compound; space group; case; method; remark; result
monoclinic hafnium(IV) oxide; -; Sn_Hf-S_O associate, charge +1, spin 1/2, on the O site with 3 Hf at a mean 2.08 Å, about C1 symmetry, nucleus: Hf with 6 O at 2.03 to 2.23 Å and 1 S at 2.82 Å, 2.82 Å from the atom with the most spin; r²SCAN on HSE06 geometries; this charge is never the stable one; N↑ − N↓ in the atom's Voronoi cell 0.031 electrons
Si2N2O; Cmc21; C on N's site next to N on O's site, charge -1, spin 1/2, about C1 symmetry, nucleus: Si with 1 O at 1.63 Å, 2 N at 1.73 Å and 1 C at 1.79 Å, 1.79 Å from the atom with the most spin; PBEsol on HSE06 geometries; -; N↑ − N↓ in the atom's Voronoi cell 0.021 electrons
aluminium nitride; -; Ti_Al-Ga_Al associate, charge 0, spin 1/2, about C1 symmetry, nucleus: Ga with 4 N at 1.93 to 1.96 Å, part of the defect, 3.19 Å from the atom with the most spin; r²SCAN on HSE06 geometries; -; N↑ − N↓ in the atom's Voronoi cell 0.011 electrons
4H-carborundum; P6_3mc; V_C-S_C associate, 4H polytype, charge +1, spin 1/2, on the hexagonal site of C and the quasi-cubic site of C, about Cs symmetry, nucleus: Si with 4 C at 1.87 to 1.90 Å, 3.07 Å from the atom with the most spin, mean of 2 alike; PBEsol on HSE06 geometries; -; N↑ − N↓ in the atom's Voronoi cell 0.013 electrons
rutile tin(IV) oxide; P4_2/mnm; Sb_Sn-Al_Sn associate, charge +1, spin 1/2, about C1 symmetry, nucleus: Sn with 6 O at 2.06 to 2.10 Å, 4.85 Å from the atom with the most spin; r²SCAN on HSE06 geometries; -; N↑ − N↓ in the atom's Voronoi cell 0.000 electrons
elemental silicon; -; W_Si, charge -1, spin 1/2, about D2d symmetry, nucleus: Si with 4 Si at 2.36 Å, 6.66 Å from the atom with the most spin, mean of 8 alike; r²SCAN on HSE06 geometries; -; N↑ − N↓ in the atom's Voronoi cell -0.001 electrons
germanium; -; vanadium at an interstitial site, at the measured lattice, charge +2, spin 3/2, about Td symmetry, nucleus: V with 10 Ge at 2.58 to 2.86 Å, part of the defect and with the most spin; r²SCAN on HSE06 geometries; -; N↑ − N↓ in the atom's Voronoi cell 2.535 electrons
HfZrO4; Pc; Al on Zr's site next to La on Hf's site, polar orthorhombic phase, Hf and Zr in alternate (001) planes, charge -1, spin 1/2, about C1 symmetry, nucleus: Hf with 7 O at 2.05 to 2.27 Å, 2.11 Å from the atom with the most spin; r²SCAN on HSE06 geometries; this charge is never the stable one; N↑ − N↓ in the atom's Voronoi cell -0.015 electrons
hexagonal lanthanum sesquioxide; -; Y_La-Ge_La associate, charge 0, spin 1/2, about Cs symmetry, nucleus: La with 7 O at 2.37 to 2.83 Å, 3.87 Å from the atom with the most spin, mean of 2 alike; PBEsol on HSE06 geometries; this charge is never the stable one; N↑ − N↓ in the atom's Voronoi cell 0.007 electrons
diamond (carbon); -; C_i-Be_C associate, charge -1, spin 1/2, about C1 symmetry, nucleus: C with 3 C at 1.25 to 1.45 Å and 1 Be at 1.82 Å, part of the defect, 1.25 Å from the atom with the most spin; r²SCAN on HSE06 geometries; this charge is never the stable one; N↑ − N↓ in the atom's Voronoi cell -0.036 electrons
indium monophosphide; -; In_P, charge -1, spin 1/2, about Cs symmetry, nucleus: P with 4 In at 2.56 to 2.57 Å, 4.26 Å from the atom with the most spin, mean of 2 alike; PBEsol on HSE06 geometries; -; N↑ − N↓ in the atom's Voronoi cell 0.062 electrons
α-quartz silicon(IV) oxide; P3_221; Sn_Si-P_Si associate, charge 0, spin 1/2, about C1 symmetry, nucleus: P with 4 O at 1.49 to 1.55 Å, part of the defect, 3.19 Å from the atom with the most spin; DD-PBE0 on HSE06 geometries; -; N↑ − N↓ in the atom's Voronoi cell 0.004 electrons
corundum (aluminum(III) oxide); -; Y_Al-F_O associate, charge 0, spin 1/2, about C1 symmetry, nucleus: Y with 6 O at 2.08 to 2.97 Å and 1 F at 2.12 Å, part of the defect and with the most spin; r²SCAN on HSE06 geometries; this charge is never the stable one; N↑ − N↓ in the atom's Voronoi cell 0.311 electrons
gallium mononitride; -; Fe_Ga-As_N associate, charge -1, spin 2, about C1 symmetry, nucleus: Fe with 3 N at 1.98 to 2.08 Å and 1 As at 2.31 Å, part of the defect and with the most spin; HSE06; -; "N↑ − N↓ in the atom's Voronoi cell 3.536 electrons; N_s↑ − N_s↓ in the atom's PAW sphere 0.025 electrons; atomic p spin population ρ_p (PAW sphere) 0.063 electrons; N_d↑ − N_d↓ in the atom's PAW sphere 3.358 electrons"
HfSiO4; I41/amd; Fe on Hf's site, charge -1, spin 5/2, about D2d symmetry, nucleus: Si with 4 O at 1.62 to 1.63 Å, 3.56 Å from the atom with the most spin, mean of 4 alike; HSE06; -; "N↑ − N↓ in the atom's Voronoi cell 0.005 electrons; N_s↑ − N_s↓ in the atom's PAW sphere 0.001 electrons; atomic p spin population ρ_p (PAW sphere) 0.003 electrons; N_d↑ − N_d↓ in the atom's PAW sphere 0.002 electrons"
β-gallium sesquioxide; C2/m; Li_Ga-Fe_Ga associate, charge +1, spin 3, on the Ga site with 4 O at a mean 1.84 Å and the Ga site with 6 O at a mean 2.00 Å, about C1 symmetry, nucleus: Fe with 6 O at 1.71 to 2.13 Å, part of the defect and with the most spin; HSE06; -; "N↑ − N↓ in the atom's Voronoi cell 3.559 electrons; N_s↑ − N_s↓ in the atom's PAW sphere 0.012 electrons; atomic p spin population ρ_p (PAW sphere) 0.016 electrons; N_d↑ − N_d↓ in the atom's PAW sphere 3.494 electrons"
cubic yttrium sesquioxide; Ia-3; Ge_Y-Ca_Y associate, charge +1, spin 1/2, on the Y site with 6 O at a mean 2.28 Å and the Y site with 6 O at a mean 2.28 Å, about C1 symmetry, nucleus: Y with 6 O at 2.24 to 2.36 Å, 4.95 Å from the atom with the most spin; HSE06; -; "N↑ − N↓ in the atom's Voronoi cell 0.002 electrons; atomic p spin population ρ_p (PAW sphere) 0.002 electrons; N_d↑ − N_d↓ in the atom's PAW sphere 0.001 electrons; f component of the site's PAW-sphere spin magnetisation 0.001 electrons"
monoclinic ZrO2; P21/c; Si on Zr's site next to Ta on Zr's site, charge 0, spin 1/2, about C1 symmetry, nucleus: Si with 3 O at 1.66 to 1.69 Å, part of the defect and with the most spin; r²SCAN on HSE06 geometries; this charge is never the stable one; N↑ − N↓ in the atom's Voronoi cell 0.608 electrons
gallium monoarsenide; -; H_i-O_As associate, charge +1, spin 1/2, about Cs symmetry, nucleus: Ga with 1 H at 2.26 Å and 3 As at 2.43 to 2.45 Å, with the most spin; DD-PBE0 on HSE06 geometries; this charge is never the stable one; N↑ − N↓ in the atom's Voronoi cell 0.276 electrons
indium gallium zinc oxide; P2/m; Sn_Ga-Li_Zn associate, Ga and Zn ordered in rows, charge +1, spin 1/2, about C1 symmetry, nucleus: Sn with 5 O at 1.96 to 2.08 Å, part of the defect, 4.14 Å from the atom with the most spin; PBEsol on HSE06 geometries; -; N↑ − N↓ in the atom's Voronoi cell 0.000 electrons
tetragonal strontium titanium trioxide; -; Rh_Ti, charge 0, spin 1/2, about C1 symmetry, nucleus: Ti with 6 O at 1.87 to 2.04 Å, 3.95 Å from the atom with the most spin; HSE06; some of the distortion may be the host's own; "N↑ − N↓ in the atom's Voronoi cell -0.003 electrons; atomic p spin population ρ_p (PAW sphere) -0.001 electrons; N_d↑ − N_d↓ in the atom's PAW sphere -0.003 electrons"
zirconium(IV) silicate; I4_1/amd; Y_Zr-La_Zr associate, charge 0, spin 1, about C1 symmetry, nucleus: Si with 4 O at 1.60 to 1.62 Å, 6.5 Å from the atom with the most spin; DD-PBE0 on HSE06 geometries; the defect's images may have set the spin's place; N↑ − N↓ in the atom's Voronoi cell -0.019 electrons
beta-Si3N4; P63/m; Hf on Si's site next to a vacancy of N, charge 0, spin 1/2, on the N site with 3 Si at a mean 1.73 Å, about Cs symmetry, nucleus: Si with 3 N at 1.72 to 1.79 Å, 2.66 Å from the atom with the most spin; PBEsol on HSE06 geometries; -; N↑ − N↓ in the atom's Voronoi cell 0.187 electrons